Calculated properties

[Ba(C2HO4)(H2O)7]⁺ + H2O ⇌ [Ba(C2O4)(H2O)8] + H⁺ (aq) (ligand, in any protonation state: oxalate) was studied in LC-ωPBE-D3(BJ)/SMD//B3LYP-D4 with no outer waters and a literature proton hydration energy (remark: the same calculation in ωB97M-V/SMD missed its lab check; the method's mean absolute error on like measurements is 4.1 log units), where its pKa at 25 °C equals 10.6.

graphene (free-standing) with a divacancy whose 4 rim atoms are O instead of C, plus one N atom (at the TS for diffusion through the layer) was studied in RPBE-D3(0) on r²SCAN+rVV10 geometries (remark: bonds of the sheet break open; the spin state depends on the k-mesh), where its net spin moment equals 0.00 μB.

Within PBEsol on HSE06 geometries, Cl on O's site next to La on Zr's site in monoclinic ZrO2 [P21/c] (charge -1, spin 1/2, on the O site with 3 Zr at a mean 2.09 Å, about C1 symmetry, nucleus: Zr with 7 O at 2.05 to 2.28 Å, 5.57 Å from the atom with the most spin) (remark: hardly checked against measurements for such a metal; the orbital term is left out, and may be large; the isotropic part lacks core polarization) is found to have an axial ⁹¹Zr hyperfine coupling b (A∥ = a + 2b) of 0.45 MHz.

near-interface As_Ga in the Al2O3/As-terminated In0.5Ga0.5As(001) system (5.4 Å into the In0.5Ga0.5As from interface 2, lower As-terminated (001) In0.5Ga0.5As surface against Al2O3, 4 As nearest neighbours) was studied in DFT-HSE06 (remark: one site in one model; this method missed its lab check), where its isotropic As-75 hyperfine coupling of the atom with the most spin (charge state +1) equals 358.9 MHz.

A Ru atom (bonded to 7 C, and to N and Si of the surface) of intact adsorbed RuCp2 on bare β-Si3N4 (0001) surface (coverage = 0.67/nm2) was studied in r²SCAN+rVV10 (remark: the surface is metastable, as it has a lower form; partly dissociated, with a bond stretched by over 18%), where its shortest bond length Ru-C equals 2.14 Å, its longest bond length Ru-C equals 2.45 Å, its bond length Ru-N (to the surface) equals 2.18 Å, its bond length Ru-Si (to the surface) equals 2.36 Å and its height above the adsorbate-free surface's top heavy atom equals 1.5 Å.

Within HSE06 at r²SCAN's lattice, a complex of a substitutional Sn impurity and the Li interstitial (Sn_Si–Li_i) in Si (C2v-symmetric defect, net charge +1) is found to have a mean distance from Li to 4 Si neighbours (for the defect's Li, 64-site cell, one k-point) of 2.456 Å.

Within CCSD(T)//ωB97X-D3(BJ), the gas-phase dissociative ionization e⁻ + SeH(OSiMe3) → SeH⁺ + OSiMe3 + 2 e⁻ (remark: not checked against measurements) is found to have a thermochemical threshold energy at 0 K of 12.49 eV.

the reaction cyclo[CH2CH2CH2CH2CH2CH]* → cyclo[CH2CH2CH2CH2CHCH]* + H* on Pt(111) was studied in RPBE//rev-vdW-DF2 (remark: not checked against measurements), where its reaction energy (each species adsorbed separately) equals -0.14 eV.

Within B3LYP-D4/C-PCM, the first intermediate in the aqueous cleavage of the Si-N bond of Si(OSiH3)(NH2)2-NHSiH3 (a cluster model of silicon oxynitride) by HF with HCl (3 further explicit waters, etchant at 1 mol/L, its parts already together, associative path; at this point: adduct) is found to have a Si-N distance (bond to the leaving group) of 1.711 Å, a Si-F distance (new bond) of 1.713 Å and an angle between the new bond and the bond to the leaving group of 91 degrees.

The etch step (*Ge)2(*GeH)GeF + F(g) → (*Ge)(*GeH)GeF2 + *Ge• (F• breaking the Ge-Ge back bond) on Ge(100)-(2×1), with one H on each dimer atom (1.28 nm² cell) was studied in rev-vdW-DF2//r²SCAN+rVV10 (remark: not checked against measurements; its electronic state is in doubt), where its reaction energy (from the separated reactants to the product, at the best site found) equals -3.47 eV.

Within r²SCAN-D4/SMD//B3LYP-D4, Ga-As bond breaking by H2O in the water-solvated Ga(OH)2(H2O)-AsH2 cluster model of GaAs (1 extra explicit H2O, pure water, hydrolysis) (remark: this method missed its lab check; includes the metal's uptake of water; the metal may hold too few waters) is found to have a Gibbs energy of the second transition state relative to the separated reactants (Ga-O forms and Ga-As breaks, 25 °C) of 40.1 kJ/mol.

An O atom (bonded to 1 In and 2 Ga; 3.03 Å from the defect) at an O vacancy (charge +2; the missing O was bonded to 1 In and 2 Ga; nearest metals In at 1.9 Å, Ga at 2.2 Å, Ga at 2.7 Å, Ga at 3.4 Å and Ga at 3.5 Å) in amorphous phase of In-Ga-Zn-O with 3:2:1 cation stoichiometry was studied in DFT-r2SCAN (remark: not checked against measurements; a learned potential made the glass; includes a lasting rearrangement of the glass; without the cell's charged background, about 0.2 eV higher per unit of positive charge; with the core hole its sign may differ), where its initial-state O 1s binding-energy shift (relative to its element's mean in the defect-free film) equals -0.28 eV and its initial-state O 1s binding-energy shift (relative to the same atom without the defect) equals -0.15 eV.

Within RPBE, Si diffusion along the Σ7 (321)[-111] symmetric tilt grain boundary in fcc Ir (remark: the same calculation in r2SCAN missed its lab check) is found to have a segregation energy from its most stable site in bulk Ir (negative if bound) of -0.89 eV.

Ge diffusion by exchange with a vacancy in cubic ZrC (zirconium carbide) [Fm-3m] (Zr sublattice, paired with V_Zr, rich limits at the elemental references or the onset of spontaneous vacancy formation, other compounds not considered) was studied in PBEsol on r²SCAN geometries (remark: the same calculation in r2SCAN missed its lab check; a lower path may be missing; diffusion in real samples may be far faster), where its activation energy of diffusion with equilibrium vacancies (Zr-rich) equals 9.30 eV and its activation energy of diffusion with equilibrium vacancies (C-rich) equals 8.33 eV.

Within PBEsol on rescaled r²SCAN geometries, the substitutional-interstitial Ta-O pair (Ta on the Ru site) in hexagonal Ru [P6_3/mmc] (supercell of 96 sites, d_pair = 1.91 Å, no host neighbors in common, CN(O–Ru) = 3) (remark: not checked against measurements) is found to have a binding energy (positive if they attract) of 0.358 eV.

Within DFT-r2SCAN, the recoil ejection of H2O from the surface of α-quartz SiO2 (0001) face, 9.7 geminal silanols per square nanometre, after adding 1.4 HF units per square nanometre (H2O kicked as a whole along the outward surface normal, no covalent bonds to the surface, H outermost, 1.44 nm² cell, 0 K) is found to have a mean H-O bond length within the group (before the kick) of 0.96 Å, a O-H distance at its nearest contact with the surface (before the kick) of 1.73 Å, a total Bader charge of the group (before the kick) of 0.03 e and a Bader charge of the kicked H (before the kick) of 0.63 e.